{"formula": "Ga₆ScHf₂La₃", "sg": "Cmmm, #65", "xc": "PET-MAD-S 1.6 (machine-learned potential)", "formation enthalpy [eV atom⁻¹]": -0.51}
{"formula": "Pt₇PdZr", "sg": "Fmm2, #42", "xc": "DFT (r2SCAN)", "formation enthalpy [eV atom⁻¹]": -0.54}